DFT results

With SG4, we obtain for CsRb2TcO4 (I-42m, No. 121) (remark: doubtful: the cell and its end members may not have kept one structure) a mixing enthalpy with respect to I-42m Cs3TcO4 and I-42m Rb3TcO4 of -6.115 meV/atom. Calculations on Cs2RbTcO4 (I-42m, No. 121) with vdW-DF2 (remark: doubtful: it includes the strain energy of another functional's geometry) yield a mixing enthalpy with respect to I-42m Cs3TcO4 and I-42m Rb3TcO4 of 18.17 meV/atom.